DFT results

| Crystal | Case | Method | Remark | Result |
|---|---|---|---|---|
| substitutional W impurity at a lattice site 5.2 Å beneath the (110) surface of Rh | - | r2SCAN+rVV10 on rescaled rev-vdW-DF2 geometries | the same calculation in rev-vdW-DF2 missed its lab check on pure metals | formation energy of substitutional W on the Rh site (referenced to the elemental solids) -1.08 eV |
| substitutional I impurity at a lattice site 4.6 Å beneath the (110) surface of Ta | - | BEEF-vdW on rescaled rev-vdW-DF2 geometries | the same calculation in rev-vdW-DF2 missed its lab check on pure metals | I_Ta defect formation energy with chemical potentials fixed by gas-phase HI minus ½ H$_2$ for I and the elemental solid for Ta 2.08 eV |
| Ir on Ru's site in amorphous Ru50Ta50 | mean over sites | PBEsol on r2SCAN geometries | not checked against measurements; a learned potential made the glass; only 2 sites gave a value | substitutional energy with respect to bulk iridium and bulk ruthenium -0.63 eV |
| substitutional Sb at the Co site 0.2 Å below the Al/Co-terminated CoAl(110) surface | structural relaxation displaces antimony from the site | r2SCAN+rVV10 on rescaled rev-vdW-DF2 geometries | the same calculation in rev-vdW-DF2 missed its lab check on pure metals; the slab may have a lower magnetic state | Sb_Co defect formation energy with chemical potentials from gas-phase SbH$_3$ minus 3/2 H$_2$ for Sb and the ferromagnetic elemental solid for Co -1.66 eV; segregation energy relative to the equivalent site 4.1 Å below the surface (negative if this site is favored) -5.15 eV |
| stepped Ir(211) with one Ir atom at a depth of 0.7 Å replaced by Mn | - | rev-vdW-DF2 | this method missed its lab check on pure metals | substitutional defect formation energy E$_f$ (μ_Mn from the isolated atom, μ_Ir from the elemental solid) -4.61 eV; segregation energy relative to the equivalent site 4.6 Å below the surface (negative if this site is favored) -0.16 eV |
| Cu_Si in ZrSi$_2$(021) (Si termination, depth 5.6 Å) | axes c < a < b | rev-vdW-DF2 | this method missed its lab check on pure metals; run without spin, though it may be magnetic | formation energy of substitutional Cu on the Si site (referenced to the elemental solids) 0.93 eV |
| Zr_Si in CoSi$_2$(111) (Si termination, depth 4.5 Å) | - | rev-vdW-DF2 | this method missed its lab check on pure metals; the thin clean slab is slightly more stable with its upper planes slid | formation energy of substitutional Zr on the Si site (referenced to the elemental solids) 0.43 eV; segregation energy relative to the equivalent site 6.1 Å below the surface (negative if this site is favored) -0.02 eV |
| Al in place of one Si atom 2.6 Å below the Si/Ti-terminated Ti5Si3(0001) surface | - | BEEF-vdW on rescaled rev-vdW-DF2 geometries | the same calculation in rev-vdW-DF2 missed its lab check on pure metals | formation energy of substitutional Al on the Si site (referenced to the elemental solids) 1.24 eV; segregation energy relative to the equivalent site 5.1 Å below the surface (negative if this site is favored) -0.07 eV |
| N_Al in Al$_3$Ta(110) (Al termination, depth 4.0 Å) | structural relaxation displaces nitrogen from the site | RPBE on rescaled rev-vdW-DF2 geometries | the same calculation in rev-vdW-DF2 missed its lab check on pure metals | reaction energy of N-for-Al substitution by NH$_3$ gas, with 3/2 H$_2$(g) and solid Al as by-products 2.18 eV |
| F_Sc in ScSi(010) (Sc-terminated, top-plane site) | axes c < a < b, F relaxes off the site | r2SCAN+rVV10 on rescaled rev-vdW-DF2 geometries | the same calculation in rev-vdW-DF2 missed its lab check on pure metals; run without spin, though it may be magnetic; metastable, as the impurity lies over 1 eV lower away from the site | F_Sc defect formation energy with chemical potentials fixed by gas-phase HF minus ½ H$_2$ for F and the elemental solid for Sc 2.52 eV; segregation energy relative to the equivalent site 4.8 Å below the surface (negative if this site is favored) 0.17 eV |
| Mg at an W site in a-WN | averaged over the different sites | RPBE on r2SCAN geometries | not checked against measurements; a learned potential made the glass | substitutional energy with respect to bulk magnesium and bulk tungsten -0.78 eV |
| Ni in place of one Al atom 4.7 Å below the Al(111) surface | - | rev-vdW-DF2 | this method missed its lab check on pure metals | formation energy of substitutional Ni with respect to elemental solid Al and ferromagnetic bulk Ni -0.71 eV |
| substitutional I at a lattice site 4.0 Å below the ferromagnetic Ni(111) surface | - | rev-vdW-DF2 | this method missed its lab check on pure metals | energy to replace nickel with iodine, using ferromagnetic solid nickel and gas-phase HI minus ½ H$_2$ as reservoirs 2.17 eV |
| Rh in place of one Al atom 4.4 Å below the Al/Ir-terminated IrAl(110) surface | - | r2SCAN+rVV10 on rescaled rev-vdW-DF2 geometries | the same calculation in rev-vdW-DF2 missed its lab check on pure metals | formation energy of substitutional Rh on the Al site (referenced to the elemental solids) 3.74 eV |
| F in place of one Ni atom 1.4 Å below the Al-terminated NiAl(100) surface | F relaxes off the site | rev-vdW-DF2 | this method missed its lab check on pure metals; the clean slab may be magnetic; metastable, as the impurity lies over 1 eV lower away from the site | energy to replace nickel with fluorine, using ferromagnetic solid nickel and gas-phase HF minus ½ H$_2$ as reservoirs 1.28 eV |
| Cu(100) with one top-layer Cu atom replaced by P | - | BEEF-vdW on rescaled rev-vdW-DF2 geometries | the same calculation in rev-vdW-DF2 missed its lab check on pure metals | reaction energy of P-for-Cu substitution by PH$_3$ gas, with 3/2 H$_2$(g) and solid Cu as by-products -0.61 eV; segregation energy relative to the equivalent site 5.4 Å below the surface (negative if this site is favored) -0.61 eV |
| substitutional Zn at a top-layer Al site of the Al-terminated γ-TiAl(110) surface | indexed on the four-atom unit cell | RPBE on rescaled rev-vdW-DF2 geometries | the same calculation in rev-vdW-DF2 missed its lab check on pure metals | formation energy of substitutional Zn on the Al site (referenced to the elemental solids) 0.16 eV; segregation energy relative to the equivalent site 5.5 Å below the surface (negative if this site is favored) -0.28 eV |
| Si in place of one Co atom 0.1 Å below the Co/Si-terminated CoSi(100) surface | - | BEEF-vdW on rescaled rev-vdW-DF2 geometries | the same calculation in rev-vdW-DF2 missed its lab check on pure metals; the clean slab may be magnetic; run without spin, though it may be magnetic | formation energy of substitutional Si on the Co site, referenced to solid Si and ferromagnetic solid Co 0.58 eV |
| substitutional B impurity at a lattice site 1.5 Å beneath the (100) surface of W | structural relaxation displaces boron from the site | RPBE on rescaled rev-vdW-DF2 geometries | the same calculation in rev-vdW-DF2 missed its lab check on pure metals | reaction energy of B-for-W substitution by BH$_3$ gas, with 3/2 H$_2$(g) and solid W as by-products -0.28 eV; segregation energy relative to the equivalent site 4.6 Å below the surface (negative if this site is favored) -2.39 eV |
| In_Si in PtSi(011) (Si termination, depth 5.1 Å) | lattice parameters b < a < c | RPBE on rescaled rev-vdW-DF2 geometries | the same calculation in rev-vdW-DF2 missed its lab check on pure metals | reaction energy of In-for-Si substitution by InH$_3$ gas, with 3/2 H$_2$(g) and solid Si as by-products -0.99 eV |
| Ti in place of one Ru atom 0.7 Å below the Ru(10-10) surface | - | rev-vdW-DF2 | this method missed its lab check on pure metals | formation energy of substitutional Ti on the Ru site (referenced to the elemental solids) -1.58 eV; segregation energy relative to the equivalent site 4.6 Å below the surface (negative if this site is favored) -0.48 eV |
| Mo(110) with one top-layer Mo atom replaced by Ti | - | BEEF-vdW on rescaled rev-vdW-DF2 geometries | the same calculation in rev-vdW-DF2 missed its lab check on pure metals | formation energy of substitutional Ti on the Mo site (referenced to the elemental solids) -0.95 eV; segregation energy relative to the equivalent site 4.4 Å below the surface (negative if this site is favored) -0.08 eV |
| Br_Si in the surface plane of C54-TiSi$_2$(111) (Si termination) | shortest axis a, longest axis c, bromine relaxes out of the lattice site | RPBE on rescaled rev-vdW-DF2 geometries | the same calculation in rev-vdW-DF2 missed its lab check on pure metals; the clean surface is partly reconstructed | Br_Si defect formation energy with chemical potentials fixed by gas-phase HBr minus ½ H$_2$ for Br and the elemental solid for Si -0.86 eV; segregation energy relative to the equivalent site 4.4 Å below the surface (negative if this site is favored) -3.69 eV |
| As in place of one Co atom in the top plane of the ferromagnetic Co(0001) surface | - | rev-vdW-DF2 | this method missed its lab check on pure metals | As_Co defect formation energy with chemical potentials from gas-phase AsH$_3$ minus 3/2 H$_2$ for As and the ferromagnetic elemental solid for Co -2.25 eV; segregation energy relative to the equivalent site 4.0 Å below the surface (negative if this site is favored) -1.46 eV |